adsorbed layer of O atoms on Al-terminated Al3Ti(110), in-plane cell area 1.4 nm² by r²SCAN+rVV10//rev-vdW-DF2 (remark: not checked against measurements; lies above a mixture of thinner and denser layers in rev-vdW-DF2; may be too high, as it was run without spin) => mean formation energy per adsorbate (2.1 per nm², against O2(g)) -4.42 eV, mean formation energy per adsorbate (4.3 per nm², against O2(g)) -4.34 eV, mean formation energy per adsorbate (6.4 per nm², against O2(g)) -4.34 eV
H3O⁺-assisted hydrolysis of the Ge–N bond of Ge(OH)3-NH2 (a model cluster for the oxidized germanium nitride surface) in water, with 3 extra explicit water molecules and 1 M etchant, via an associative route by r²SCAN-D4/SMD//B3LYP-D4 (remark: this method missed its lab check; the change with temperature is unreliable) => log10 of the Eyring rate per bond in s⁻¹ (80 °C, 1 mol/L of etchant) 6.1, log10 of the Eyring rate per bond in s⁻¹ (160 °C, 1 mol/L of etchant) 7.3
single chlorine atom on a pristine suspended single-layer 1H-WS2 membrane by RPBE-D3(0) on r²SCAN+rVV10 geometries (remark: r2SCAN+rVV10 missed the one such barrier measured; partly strain, at r2SCAN+rVV10's lattice constant) => energy relative to the free atom (at the transition state for passing through) 7.97 eV, energy relative to ½ Cl2 (at the transition state for passing through) 9.27 eV
gas-phase reaction Se(iPr)2 → Se(iPr) + iPr by a collision-limit estimate on r²SCAN-D4//PBE0-D3(BJ) (remark: not checked against measurements) => log10 of an upper bound on the high-pressure rate constant in s⁻¹ (200 °C) -5.9, log10 of an upper bound on the high-pressure rate constant in s⁻¹ (300 °C) -1.3, log10 of an upper bound on the high-pressure rate constant in s⁻¹ (400 °C) 2.0
non-crystalline InGaZnO4, O atom (bonded to 2 In, 1 Ga and 1 Zn; 2.93 Å from the defect) at an O vacancy holding two H (charge 0; as two H on metals; the missing O was bonded to 2 In and 1 Zn; nearest metals In at 2.0 Å, In at 2.4 Å, Zn at 3.2 Å, Ga at 3.3 Å and Ga at 3.6 Å) by r2SCAN (remark: such values missed their lab check; a learned potential made the glass) => quadrupole coupling C_Q of ¹⁷O 3.52 MHz, field-gradient asymmetry η 0.24
silicon-rich hydrogenated amorphous silicon nitride (SiN:H) with 13% H (modelled as Si52N56H16), reaction Si-N + NH3 → Si-NH2 + H-N of one molecule with one Si-N bond, at one 1.83 Å bond picked for a low product, with the attacked Si bonded to 3 N and 1 Si, and the leaving N to 3 Si at angles of 114° and 125° to the bond by r²SCAN+rVV10 (remark: barely checked against measurements; the glass is a bond-switching model; probably about 0.2 eV too low, to judge by coupled cluster on molecules) => transition-state energy (relative to the free gas and the empty glass) 0.63 eV, activation barrier (from the molecule's lowest state beside the bond) 1.21 eV
RuO4 adsorption complex on clean Ir(111), 0.98 intact molecules per nm² by r²SCAN+rVV10 (remark: at best metastable, as a reacted form is lower in r2SCAN+rVV10) => net Bader charge on the adsorbate -1.19 e, work function change on adsorption 0.46 eV
C (space group Fd-3m, cubic), interstitial copper atom, net charge +1 e by HSE06 (remark: from a small supercell, whose images affect the defect strongly) => on-site force constant of Cu (in any direction) 34.9 eV/Å²
m-HfO2, titanium-oxygen pair (Ti_Hf–O_i), q = 0, 3-coordinate O site, point group C1 by PBEsol at r²SCAN's lattice => bond length O-O (at the defect) 1.474 Å
reaction Mo(N(CH3)2)* + O* → Mo(CH3NCH2)* + OH* on Mo(111) by r²SCAN+rVV10//rev-vdW-DF2 (remark: the same calculation in rev-vdW-DF2 missed its lab check) => activation barrier from the separately adsorbed reactants 1.11 eV
MeSH adsorbed on amorphous SiO2 with 4.1 F per nm², 0.69 intact molecules per nm² by r²SCAN+rVV10 (remark: one small patch, and a learned potential made the glass; the surface is metastable, as it has a lower form) => net Bader charge on the adsorbate 0.03 e, vacuum level shift on adsorption -0.08 eV
Al(acac)(CH3)/Ru(0001), acac: acetylacetonate by optB88-vdW//rev-vdW-DF2 (remark: the same calculation in rev-vdW-DF2 missed its lab check) => formation energy (against Al(s), CH4(g), H2O(g) and H2(g)) 1.40 eV
dissociation of adsorbed cyclo[C(CH2CH3)(SiCl2)CHCHCHCH] into adsorbed EtCp and SiCl2 on the Si-terminated IrSi(011) surface (lattice parameters b < a < c) by optB88-vdW//rev-vdW-DF2 (remark: the same calculation in rev-vdW-DF2 missed its lab check) => activation barrier from the adsorbed reactant 1.04 eV
electron-induced loss of a singly charged fluorine cation from gas-phase SiHFI leaving neutral SiHI and 2 free electrons by r²SCAN-D4//ωB97X-D3(BJ) (remark: not checked against measurements) => thermochemical threshold energy at 0 K 22.82 eV
the aqueous cleavage of the Si-N bond of Si(NHSiH3)(NH2)2-NH2 (a cluster model of silicon nitride) by OH⁻, 3 further explicit waters, etchant at 1 mol/L, associative path by ωB97M-V/SMD//B3LYP-D4 (remark: this method missed its lab check; ωB97M-V's Si-N barriers are far below those from measured etch rates) => Gibbs energy barrier at 25 °C (largest rise from the reactants or any minimum reached first) 61.1 kJ/mol, log10 of the Eyring rate per bond in s⁻¹ (25 °C, 1 mol/L of etchant) 2.1, log10 of the second-order Eyring rate constant per bond in L mol⁻¹ s⁻¹ (25 °C, dilute limit) 2.1
wurtzite-structure Zn0.67Mg0.33O with 4.17% cation-site occupancy by zirconium and 4.17% charge-compensating metal-site vacancies, zero stress, one Zn28Mg16Zr2O48 special quasirandom structure (SQS), single-domain by LDA (remark: the same calculation in r2SCAN+rVV10 missed its lab check) => piezoelectric constant d33 33.1 pm/V, piezoelectric constant d31 -12.7 pm/V, piezoelectric constant d15 -9.0 pm/V, piezoelectric constant d33,f of a clamped film (along c) 13.19 pm/V
MoCl3* → MoCl2* + Cl* on the Mo/Si-terminated (110) surface of tetragonal MoSi2 by RPBE//rev-vdW-DF2 (remark: no saddle, and the path may rise further) => energy of the proposed path's top above the adsorbed reactant 0.07 eV
a-GaZnO (Ga:Zn = 5:1), O atom (bonded to 2 Ga and 1 Zn; 3.08 Å from the defect) at an O vacancy holding two H (charge 0; as two H on metals; the missing O was bonded to 2 Ga and 2 Zn; nearest metals Zn at 1.8 Å, Ga at 2.0 Å, Ga at 2.1 Å, Zn at 2.3 Å and Ga at 3.3 Å) by LAK on r²SCAN geometries (remark: such values missed their lab check; a learned potential made the glass) => quadrupole coupling C_Q of ¹⁷O 5.41 MHz
In-Ga-Zn oxide (amorphous, 3:2:1 metal atomic ratio), O atom (neighbours Ga at 1.84 Å (which has 4 O), Ga at 2.10 Å (5 O), In at 2.26 Å (5 O), In at 2.43 Å (6 O); 3.83 Å from the defect) at an O vacancy holding one H (charge +1; as H on metal; the missing O was bonded to 2 In and 1 Zn; nearest metals In at 1.9 Å, Zn at 2.3 Å, In at 2.6 Å, Ga at 2.9 Å and Ga at 3.3 Å) by LAK ΔSCF on r²SCAN geometries (remark: not checked against measurements; a learned potential made the glass; includes a lasting rearrangement of the glass; without the cell's charged background, about 0.2 eV higher per unit of positive charge) => core-level O 1s binding-energy shift (relative to its element's mean in the defect-free film) 0.31 eV
aqueous-phase scission of the Si–Si bond in SiH3-SiH3 (a molecular model of silicon) by H3PO4, extra explicit H2O: 3, etchant: 1 mol/L, pathway: direct, no adduct by ωB97M-V/SMD//B3LYP-D4 (remark: this method missed its lab check) => Gibbs energy of the reactant complex relative to the separated reactants (25 °C) 32.5 kJ/mol, Gibbs energy of the transition state relative to the separated reactants (Si-O forms, Si-Si breaks and 2 H transfers, 25 °C) 132.4 kJ/mol, Gibbs energy of the product complex relative to the separated reactants (25 °C) -53.1 kJ/mol
B2 ScAg (space group Pm-3m), (001) top surface, current along [100], single crystal with fully diffuse surfaces by r²SCAN + a Boltzmann size-effect model (remark: not checked against measurements; its bulk resistivity comes from a calculation that missed its lab check) => square-wire resistivity at 295 K (5 nm wide) 29.7 μΩ cm, square-wire resistivity at 295 K (10 nm wide) 24.4 μΩ cm, square-wire resistivity at 295 K (20 nm wide) 21.7 μΩ cm
clean Si(001)-2×1, with one Ga atom in the nearest like top site that isn't bonded to the site, reaction SiH2Cl2(g) → SiHCl2* + H* (dissociative adsorption) at the two atoms of one dimer (bare Si and bare Si), 2.36 nm² cell by RPBE//r²SCAN+rVV10 (remark: not checked against measurements) => adsorption energy before reaction (negative if bound) 0.17 eV, reaction energy (from the separated reactants to the product) -1.66 eV
(121) twin in NiSi (MnP prototype) by r2SCAN => radius of the largest interstitial hole, to the nearest nucleus 2.08 Å
gas-phase reaction Co(MeCp)(CO)2 + H2 → CoH(CO)2 + MeCpH by transition-state theory on ωB97M-V//PBE0-D3(BJ) (remark: not checked against measurements; the products need a change of spin; oxidative addition wasn't searched) => log10 of the rate per molecule in s⁻¹ under 100 Pa of the co-reactant (200 °C) -19.0, log10 of the rate per molecule in s⁻¹ under 100 Pa of the co-reactant (300 °C) -15.0, log10 of the rate per molecule in s⁻¹ under 100 Pa of the co-reactant (400 °C) -12.2